{"formula": "Ru at the Σ3 (112)[1-10] symmetric tilt grain boundary (coherent twin) in bcc W", "case": "on W sites, solute coverage 8.13 atoms/nm²", "xc": "PBEsol + SOC + Landauer transport", "remark": "the same calculation in r2SCAN missed its lab check on pure metals' clean boundaries; the solute changed the boundary's structure; the functionals differ widely on the added resistance; may not be converged", "change in specific resistance relative to the clean grain boundary [fΩ m²]": 0.16, "AR [fΩ m²]": 1.35, "average electron reflection coefficient [%]": 51.3, "Landauer conductance per unit area [×10¹⁵ S/m²]": 0.3804}